DFT results

## TaNbP2 (Pc)
PBEsol results
lattice constant a: 4.688 Å
lattice constant b: 4.688 Å
lattice constant c: 6.110 Å
density: 8.993 g/cm³
mean distance to the nearest neighbour: 2.513 Å
β of the conventional cell: 112.6 °

## CsCdBr3 (P63/mmc), In substituting for Cd, 1 in 6
PBEsol results
lattice constant a: 7.632 Å
lattice constant c: 6.755 Å
mean distance from the doped site to its 6 nearest neighbours: 2.875 Å
change in volume per atom: 1.116 %

## ordered Pt₂Ge₀.₅Si₀.₅ (C2/m), In substituting for Si (InSi), 1-in-4 replacement
PBE results
lattice constant a: 7.474 Å
lattice constant b: 4.025 Å
lattice constant c: 7.477 Å
mean distance from the doped site to its 8 nearest neighbours: 2.689 Å
change in volume per atom: 3.215 %

## Mn₂CdSi (P4/mmm)
PBEsol results
lattice constant a: 2.730 Å
lattice constant c: 7.174 Å
density: 7.776 g/cm³
mean distance to the nearest neighbour: 2.516 Å
shortest distance between two atoms: 2.445 Å

## ordered Sn₀.₂₅Ge₀.₅Si₀.₂₅O₂ (Pm)
PBEsol results
lattice constant a: 4.440 Å
lattice constant b: 2.923 Å
lattice constant c: 8.956 Å
density: 6.002 g/cm³
mean distance to the nearest neighbour: 1.866 Å
β of the conventional cell: 90.63 °

## beta-GaSe (P63/mmc), Br substituting for Se, under +2.4% of biaxial strain in the (0001) plane, 1 in 16
PBE+D3(BJ) results
lattice constant a: 3.868 Å
lattice constant c: 15.79 Å
mean distance from the doped site to its 3 nearest neighbours: 2.678 Å
change in volume per atom: -0.470 %

## LiAuO (I4/mmm)
PBE results
lattice constant a: 9.191 Å
lattice constant c: 3.937 Å

## Na₃OCl (Pm3̄m), P substituting for O (PO), with 12.5% phosphorus
PBEsol results
lattice constant a: 4.601 Å
mean distance from the doped site to its 6 nearest neighbours: 2.516 Å
change in volume per atom: 8.173 %

## 6H-zinc monosulfide
r2SCAN results
lattice constant a: 3.809 Å
lattice constant c: 18.68 Å
density: 4.137 g/cm³
mean distance to the nearest neighbour: 2.333 Å
shortest distance between two atoms: 2.332 Å
observed: a = 3.82, c = 18.71 Å (6H), density = 4.099 g/cm³ (6H)

## manganese metatitanate-I, vanadium substituting for Ti, 1-in-8 replacement
PBEsol results
lattice constant a: 5.061 Å
lattice constant c: 14.08 Å
mean distance from the doped site to its 6 nearest neighbours: 1.960 Å
change in volume per atom: -0.692 %

## TlGaSSe (P6̄m2), Fe substituting for Ga (FeGa), 1-in-8 replacement
rVV10 results
lattice constant a: 3.937 Å
lattice constant c: 16.14 Å
mean distance from the doped site to its 4 nearest neighbours: 2.372 Å
change in volume per atom: -0.947 %

## tellurium (Cmmm)
PBEsol results
lattice constant a: 4.433 Å
lattice constant b: 4.460 Å
lattice constant c: 3.144 Å
density: 6.818 g/cm³
mean distance to the nearest neighbour: 3.144 Å
shortest distance between two atoms: 3.144 Å
observed: Te (hexagonal-rhombohedral, P3121): density = 6.24 g/cm³ (293 K)

## HfSSe (Cm)
r2SCAN+D3(BJ) results
lattice constant a: 13.73 Å
lattice constant b: 3.684 Å
lattice constant c: 8.811 Å

## PdNiZn₂ (Pmmm), Fe substituting for Pd (FePd), 1-in-8 replacement
PBE results
lattice constant a: 2.823 Å
lattice constant b: 3.309 Å
lattice constant c: 5.650 Å
mean distance from the doped site to its 12 nearest neighbours: 2.675 Å
change in volume per atom: -0.629 %

## stannite CZGeSe (I4̄2m), Mg substituting for Cu (MgCu), 1-in-8 replacement
PBE results
lattice constant a: 5.712 Å
lattice constant c: 11.38 Å
mean distance from the doped site to its 4 nearest neighbours: 2.575 Å
change in volume per atom: 2.327 %

## ordered Si₀.₅Ge₀.₅ (P6̄m2), Mn substituting for Si (MnSi), 1-in-18 replacement
PBE results
lattice constant a: 3.960 Å
lattice constant c: 6.524 Å
mean distance from the doped site to its 4 nearest neighbours: 2.423 Å
change in volume per atom: 0.368 %

## TiReSi (P31m)
PBEsol results
lattice constant a: 6.757 Å
lattice constant c: 3.207 Å

## KMgAs (Pmmn), Bi substituting for Mg (BiMg), 1 in every 8, with -3% equibiaxial strain parallel to (100) in the ordered crystal's frame
PBE results
lattice constant a: 4.440 Å
lattice constant b: 4.777 Å
lattice constant c: 7.632 Å
mean distance from the doped site to its 4 nearest neighbours: 2.951 Å
change in volume per atom: 3.263 %

## SC16 gallium monoarsenide, Te substituting for As (TeAs), with 12.5% tellurium
LDA results
lattice constant a: 6.987 Å
mean distance from the doped site to its 4 nearest neighbours: 2.701 Å
change in volume per atom: 4.317 %

## ordered Ta₀.₅Nb₀.₅S₂ (P6̄m2)
rVV10 results
lattice constant a: 3.368 Å
lattice constant c: 12.09 Å

## HfPtSe3Te, sheet
PBEsol results
lattice constant a: 3.724 Å
lattice constant b: 12.25 Å
height between the outermost atoms: 3.738 Å

## GeSi3O8 (Cmmm), Al substituting for Si (site 1 of 2), 1 in 6
PBEsol results
lattice constant a: 6.047 Å
lattice constant b: 6.039 Å
lattice constant c: 5.507 Å
mean distance from the doped site to its 6 nearest neighbours: 1.872 Å
change in volume per atom: 1.807 %

## Ag₃Zn₃CdSn (Pmm2), Ga substituting for Sn (GaSn), 1-in-4 replacement
PBEsol results
lattice constant a: 3.066 Å
lattice constant b: 8.552 Å
lattice constant c: 5.367 Å
mean distance from the doped site to its 14 nearest neighbours: 3.093 Å
change in volume per atom: -1.338 %

## Ti₂Al₅ (R3̄m), Si substituting for Al (SiAl) (site 1 of 3), with 5% silicon
PBEsol results
lattice constant a: 2.879 Å
lattice constant c: 47.66 Å
mean distance from the doped site to its 12 nearest neighbours: 2.836 Å
change in volume per atom: -0.753 %